| crystal | space group | functional | density [g/cm³] | energy above competing phases [meV/atom] | cohesive energy [eV/atom] | measured |
|---|---|---|---|---|---|---|
| LiN3 (lithium azide) | C2/m | r²SCAN+rVV10 | 1.95 | 51 | 4.22 | density 1.83 g/cm³ (monoclinic) |